{"formula": "amorphous InGaZnO4 (cooled at 270 K/ps)", "case": "O atom (bonded to 3 Ga; 2.85 Å from the defect) at an O vacancy (charge 0; the missing O was bonded to 1 In, 1 Ga and 2 Zn; nearest metals Ga at 1.7 Å, In at 1.8 Å, Zn at 2.5 Å, Zn at 2.6 Å and Ga at 3.4 Å)", "xc": "r²SCAN", "remark": "such values missed their lab check; a learned potential made the glass", "¹⁷O quadrupolar coupling constant C_Q [MHz]": 4.78, "quadrupolar asymmetry": 0.52}